Simulation summary

Ti(HI)(NH)I₃(ads) → Ti(NH)I₃(ads) + HI(ads) on mixed-terminated (N/Ti) TiN(100) / harmonic transition-state theory on r2SCAN+rVV10//rev-vdW-DF2 (remark: the same calculation in rev-vdW-DF2 missed its lab check on barriers) / log10 of the forward rate constant in s⁻¹ (200 °C) 12.3 / log10 of the forward rate constant in s⁻¹ (300 °C) 12.4 / log10 of the forward rate constant in s⁻¹ (400 °C) 12.5
reaction IrCp(CO)2* → Ir(CO)2* + (Cp)* on Ir(100) / harmonic transition-state theory on rev-vdW-DF2 (remark: this method missed its lab check on barriers; an adsorbate's ring lies on the surface, and has nearly left its metal; it probably has a faster way to split) / log10 of the forward rate constant in s⁻¹ (200 °C) 5.5 / log10 of the forward rate constant in s⁻¹ (300 °C) 6.8 / log10 of the forward rate constant in s⁻¹ (400 °C) 7.8
Si–Si bond cleavage in the SiGe cluster model Si(OH)₃-Si(SiH₃)(GeH₃)₂ by HF₂⁻ in aqueous solution, plus 3 explicit H2O, etchant conc. 1 M, proceeding associatively / LC-ωPBE-D3(BJ)/SMD//B3LYP-D4 (remark: this method missed its lab check) / Gibbs energy of the product complex relative to the separated reactants (25 °C) -80.1 kJ/mol
hydroxylated β-Ga₂O₃(010) at a terminal OH coverage of 5.8 nm⁻² and a bridging OH coverage of 5.8 nm⁻², N atom (in C9H17N2Zr; bonded to 2 C and Zr) of the adsorbed product of the step O-H* + ZrCp(NMe2)3 → O-Zr(C5H5)(NMe2)2* + HNMe2, at a coverage of 0.73/nm² / HSE06 ΔSCF on r2SCAN+rVV10 geometries (remark: its lab check passed, but had no case like this; the product may have lower forms) / core-level N 1s binding energy (from the vacuum level of the adsorbate-free surface, calibrated to one measured line) 402.48 eV
monoclinic ZrO2 [P21/c], Se on O's site, on the O site with 4 Zr neighbours at a mean 2.21 Å, net spin 0 μB at charge +4 and 1 μB at charge +3, in a metastable form at charge +3 / DD-r2SCAN (remark: it has rearranged away from the named sites; one charge is never the lowest (negative U); such values missed their lab check) / emission width at 0 K (electron capture at charge +4) 0.55 eV
amorphous mixed oxide of indium, gallium and zinc in the atomic proportions 3:2:1, In atom (bonded to 6 O; 2.56 Å from the defect) at interstitial H (charge +1; as a hydroxyl; nearest metals Ga at 2.5 Å, In at 2.6 Å, Ga at 2.6 Å, In at 2.7 Å and In at 2.8 Å) / LAK on r2SCAN geometries (remark: such values missed their lab check, which had only other elements; a learned potential made the glass) / quadrupole coupling C_Q of ¹¹⁵In -107 MHz
zinc-blende GaAs [F-43m], W on Ga's site, charge 0, spin 1/2, about D2d symmetry, nucleus: W with 4 As at 2.45 Å, part of the defect and with the most spin / PBEsol on HSE06 geometries (remark: transition-metal guests' couplings missed their lab check; the ground state is unsure; the orbital term is left out, and may be large; the isotropic part lacks core polarization) / axial ¹⁸³W hyperfine coupling b (A∥ = a + 2b) 19.9 MHz
Al [Fm3̄m], aluminum diffusion via vacancies, native-atom diffusion, not impurity diffusion / RPBE on r2SCAN geometries / activation energy of diffusion with equilibrium vacancies 1.16 eV
gas-phase ligand exchange Al(CH3CH(CH3)O)(CH3)2 + GeH4 → AlH(CH3)2 + GeH3OCH(CH3)2 / PW6B95-D3(BJ)//ωB97X-D3(BJ) (remark: not checked against measurements) / reaction enthalpy at 298 K 121.7 kJ/mol
reaction Ru(acac)2(CO)2* → Ru(acac)2(CO)* + CO* on Ru/Si-terminated CsCl-type RuSi(110), acac: acetylacetonate / harmonic transition-state theory on r2SCAN+rVV10//rev-vdW-DF2 (remark: the same calculation in rev-vdW-DF2 missed its lab check on barriers) / log10 of the forward rate constant in s⁻¹ (300 °C) 11.0 / log10 of the forward rate constant in s⁻¹ (400 °C) 11.4
non-crystalline In-Ga oxide of metal composition In:Ga = 1:1, O atom (bonded to 3 In; 3.32 Å from the defect) at an O vacancy with one H 4.3 Å away (charge -1; as H on metal; the missing O was bonded to 1 In and 2 Ga; the metals nearest to the vacant site are Ga at 1.6 Å, Ga at 1.7 Å, In at 1.8 Å, Ga at 2.7 Å and Ga at 4.2 Å) / r2SCAN meta-GGA (remark: not checked against measurements; a learned potential made the glass; metals trap two of the electrons, and in HSE06 such forms are almost never as stable as charge +1; without the cell's charged background, about 0.2 eV higher per unit of positive charge; with the core hole its sign may differ) / initial-state O 1s binding-energy shift (relative to its element's mean in the defect-free film) -0.55 eV / initial-state O 1s binding-energy shift (relative to the same atom without the defect) -0.15 eV
graphite(0001) surface with O₂ adsorbed, molecularly adsorbed at 0.77 per nm² / rev-vdW-DF2//r2SCAN+rVV10 (remark: not checked against measurements) / adsorption energy (negative if bound) -0.12 eV
CSi [P6₃mc], WZ, (101̄0)[1̄21̄0] shear loading, other σij = 0 / HSE06 on r2SCAN geometries (remark: the same calculation in r2SCAN missed its lab check) / ideal shear strength (estimated at r2SCAN's peak strain) 39.7 GPa
Cu [Fm3̄m], Co_Cu–P_Cu defect pair, 108-site cell, d_pair = 4.38 Å, site-to-site distance 4.37 Å, 2 host neighbors in common / r2SCAN meta-GGA / shortest P-Cu distance 2.51 Å / displacement of P off the lattice site 0.01 Å
HfZrO4 [Pc], Ta on Hf's site, net spin 2 μB at charge -1 and 1 μB at charge -2 / HSE06 hybrid DFT (remark: one charge is never the lowest (negative U); from an extrapolated curve; such barriers missed their lab check, and real ones can be far lower) / classical capture barrier from the configuration-coordinate curves (electron capture at charge -1) 0.44 eV / Marcus capture barrier (electron capture at charge -1) 0.24 eV
dissociation of adsorbed N₂H₄ into adsorbed NH₂NH and H on O-precovered Ru(0001) (5.9 O atoms per nm²), surface cell area 1.02 nm² / r2SCAN+rVV10//rev-vdW-DF2 (remark: the same calculation in rev-vdW-DF2 missed its lab check on clean surfaces' barriers) / activation barrier from the adsorbed reactant 1.14 eV / reverse activation barrier from the separately adsorbed products 1.48 eV / energy of the transition state less that on the clean surface, both relative to the gas 0.14 eV
gaseous GeCl2(OH2), name: aquadichlorogermanium / binary-encounter-Bethe (BEB) theory on G0W0 levels//ωB97X-D3(BJ) (remark: not checked against measurements) / electron energy at the peak of the ionization cross section 67 eV
1L MoS₂ + 11.5 O nm⁻², recoil ejection of SO2 from the surface, outward momentum normal to the surface imparted to the entire SO₂ moiety, attached via 2 S–O bonds with its S lying 3.55 Å beneath the topmost atom, 1.40 nm² simulation cell, 0 K / PBEsol on r2SCAN geometries (remark: not checked against measurements) / frozen-atom removal energy (to take neutral SO2 far away with every atom frozen) 4.78 eV
polar orthorhombic (Pca21) ZrO2 with Ge on 3.12% of the cation sites and Ti on 3.12% of the cation sites, stress-free, one quasi-random Zr30GeTiO64 cell, uniform polarization reversal with the polar and spacer layers swapping roles / HSE06 on r2SCAN+rVV10 geometries / theoretical band gap (at the transition state) 4.95 eV
amorphous mixed oxide of indium, gallium and zinc in the atomic proportions 4:1:1, O atom (bonded to 2 In and 1 Ga at 1.87 to 2.10 Å), pristine, quenched model 6 / r2SCAN meta-GGA (remark: such values missed their lab check; a learned potential made the glass) / quadrupole coupling C_Q of ¹⁷O 4.44 MHz / field-gradient asymmetry η 0.16
reaction of Ni(tmeda)Cl₂ with NH₂ in the gas phase to form Ni(CH₃N(CH₃)CH₂CHN(CH₃)CH₃)Cl₂ + NH₃, tmeda: tetramethylethylenediamine / r2SCAN-D4//ωB97X-D3(BJ) (remark: the same calculation in ωB97M-V missed its lab check on activation energies; spin-contaminated) / activation enthalpy at 298 K (from separated reactants, doublet path) 38.6 kJ/mol
splitting of surface-bound NH₃ into surface-bound NH₂ and one hydrogen adatom on the silicon/titanium-terminated (131) face of C54 TiSi₂ (a-axis shortest, c-axis longest) / harmonic transition-state theory on optB88-vdW//rev-vdW-DF2 (remark: the same calculation in rev-vdW-DF2 missed its lab check on barriers) / log10 of the forward rate constant in s⁻¹ (200 °C) 3.1 / log10 of the forward rate constant in s⁻¹ (300 °C) 4.6 / log10 of the forward rate constant in s⁻¹ (400 °C) 5.8 / log10 of the backward rate constant in s⁻¹ (300 °C, per site at unit coverages) 5.9 / log10 of the reaction probability per collision from the gas (300 °C) 0.0
luzonite AlAs₄Ga₃ [P4̄3m], B_Al center, chemically ordered alloy / r2SCAN meta-GGA / Bader charge of the B atom (defect charge 0) 0.24 e
amorphous In-Ga-Zn oxide (In:Ga:Zn = 2:1:2), O atom (bonded to 1 Ga and 3 Zn; 3.65 Å from the defect) at interstitial H (charge -1; as H on metal; nearest metals Zn at 1.7 Å, Zn at 1.7 Å, In at 3.2 Å, In at 3.2 Å and Zn at 3.5 Å) / LAK on r2SCAN geometries (remark: such values missed their lab check; a learned potential made the glass; usually not the lowest form at this charge; the sign means little, as η is near 1) / quadrupole coupling C_Q of ¹⁷O -2.85 MHz
non-crystalline Ga-Zn oxide of metal composition Ga:Zn = 1:5, O atom (neighbours Ga at 1.82 Å (which has 4 O), Zn at 1.93 Å (4 O), Zn at 1.96 Å (3 O); 2.5 Å from the defect) at an O vacancy (charge 0; the missing O was bonded to 1 Ga and 3 Zn; nearest metals Zn at 1.5 Å, Zn at 1.6 Å, Zn at 1.6 Å, Ga at 2.6 Å and Zn at 3.2 Å), spectrum broadened by 1 eV, photon energies calibrated using the experimental ZnO peak / LAK with a full core hole on r2SCAN geometries (remark: not checked against measurements; a learned potential made the glass) / peak cross-section of the O K-edge absorption (1st of 4 peaks) 0.76 Mb / peak cross-section of the O K-edge absorption (2nd of 4 peaks) 0.80 Mb / peak cross-section of the O K-edge absorption (3rd of 4 peaks) 0.46 Mb / peak cross-section of the O K-edge absorption (4th of 4 peaks) 0.42 Mb
Rh(001)/P4mm-PbZr₀.₅Ti₀.₅O₃(001)/Rh(001) junction in short circuit, 17 cation planes thick, terminated by PbO, ordered solid solution, fcc rhodium strained to fit the film, single domain / r2SCAN+rVV10 (remark: not checked against measurements; the electrode is strained by up to 6.0%; an interface reacted) / out-of-plane zero-field polarization of the structure in the film's middle 85.1 μC/cm² / electric displacement field in the film's middle 85.3 μC/cm² / out-of-plane strain in the film's middle (relative to the bulk at the same in-plane lattice) 0.1 %
an extra Nb atom in amorphous W36Si14N50, relaxed from the largest voids, mean over sites / r2SCAN meta-GGA (remark: not checked against measurements; a learned potential made the glass) / solution energy (against bulk Nb) -1.09 eV
the reaction SiH3N(CH3)2* → SiH2N(CH3)2* + H* on Si-terminated NbSi2(10-12) precovered with 7.8 CH3 per nm², 1.53 nm² cell / optB88-vdW//rev-vdW-DF2 (remark: the same calculation in rev-vdW-DF2 missed its lab check on clean surfaces' barriers; the surface itself rearranges; may include a further rebuilding of the surface; getting through the layer probably has a higher barrier) / activation barrier from the adsorbed reactant 0.60 eV / energy of the transition state relative to the gas-phase reactant 0.10 eV
O₆Pb₂TiZr [R3m], Agᵢ center / HSE06 hybrid DFT (remark: this charge state isn't settled) / distance from the Ag atom to its nearest neighbour, O (charge +6) 1.98 Å / distance from the Ag atom to its nearest neighbour, O (charge +5) 1.98 Å / distance from the Ag atom to its nearest neighbour, O (charge +3) 1.98 Å / distance from the Ag atom to its nearest neighbour, O (charge +2) 2.13 Å / distance from the Ag atom to its nearest neighbour, O (charge +1) 2.25 Å / distance from the Ag atom to its nearest neighbour, O (charge -1) 2.30 Å
short-circuited WN(0001)/Zn₀.₆₇Mg₀.₃₃O(0001)/WN(0001) capacitor with a wurtzite film and W-terminated electrodes, N = 8 cation planes, zigzag-chain ordering of the minority cation, WN (NiAs type) strained to the film, monodomain / PBEsol on r2SCAN+rVV10 geometries (remark: the same calculation in HSE06 missed its lab check; an interface reacted; carriers spilled into the film in r2SCAN+rVV10, so barriers and fields reflect a pinned band edge, not the interface) / electron barrier (interface that the polarization points away from) -0.69 eV / electron barrier (interface that the polarization points toward) -0.85 eV / hole barrier (interface that the polarization points away from) 2.31 eV / hole barrier (interface that the polarization points toward) 2.47 eV
MgO₂Zn [Pmc2₁], Sn_Zn center, ordered compound, μi set to the pure elements / rev-vdW-DF2 with HSE06 band edges (remark: an unsure finite-size correction; not checked against measurements) / formation energy with Fermi level in mid gap 0.26 eV / most stable charge with Fermi level in mid gap 2 e
polar orthorhombic Hf₀.₅Zr₀.₅O₂(001) thin film (space group Pca2_1) with silicon-terminated CoSi₂(001) top and bottom electrodes shorted together, 8 cation planes thick, ordered alloy, fluorite-type CoSi2 strained to fit the film, abrupt single-domain model, polarization counted from cubic fluorite, with 1 O added for each outermost cation at its top interface / TASK on r2SCAN+rVV10 geometries (remark: not checked against measurements; the electrode is strained by up to 5.1%; an electrode reconstructed; such voltages were far off in lab checks, mostly with the wrong sign) / built-in voltage (top electron barrier minus bottom, at zero displacement field) -0.23 V